First-principles data

According to r2SCAN+rVV10, a freestanding HfO2 membrane with (100) faces and 4 cation layers, derived from the monoclinic P21/c polymorph (bare) (remark: not checked against measurements) has a mean cation Bader charge in cation layer 1 (counted from the surface, mean of both faces) of 2.57 e and a mean cation Bader charge in cation layer 2 (counted from the surface, mean of both faces) of 2.64 e.

According to r2SCAN+rVV10, an unsupported 7-cation-layer Hf0.5Zr0.5O2 (011) slab cleaved from the antipolar Pbca phase (indexed on a 10.0 × 5.2 × 5.1 Å cell, Hf and Zr in alternate planes, bare) (remark: not checked against measurements) has a mean cation Bader charge in cation layer 1 (counted from the face with the higher vacuum level) of 2.58 e, a mean cation Bader charge in cation layer 2 (counted from the face with the higher vacuum level) of 2.64 e, a mean cation Bader charge in cation layer 3 (counted from the face with the higher vacuum level) of 2.67 e, a mean cation Bader charge in cation layer 4 (counted from the face with the higher vacuum level) of 2.67 e, a mean cation Bader charge in cation layer 5 (counted from the face with the higher vacuum level) of 2.67 e and a mean cation Bader charge in cation layer 6 (counted from the face with the higher vacuum level) of 2.65 e.

According to r2SCAN+rVV10, a free-standing (010) film of 6 cation layers cut from polar orthorhombic (Pca21) ZrO2 (polar axis c, with 2 × (O added as a peroxide) on each face per 27 Å² cell) (remark: not checked against measurements) has a mean cation Bader charge in cation layer 1 (counted from the surface, mean of both faces) of 2.60 e, a mean cation Bader charge in cation layer 2 (counted from the surface, mean of both faces) of 2.68 e and a mean cation Bader charge in cation layer 3 (counted from the surface, mean of both faces) of 2.68 e.

According to r2SCAN+rVV10, a free-standing (100) film of 5 cation layers cut from rutile (P42/mnm) TiO2 (bare) (remark: not checked against measurements) has a mean cation Bader charge in cation layer 1 (counted from the surface, mean of both faces) of 2.28 e, a mean cation Bader charge in cation layer 2 (counted from the surface, mean of both faces) of 2.36 e and a mean cation Bader charge in cation layer 3 (counted from the surface, mean of both faces) of 2.36 e.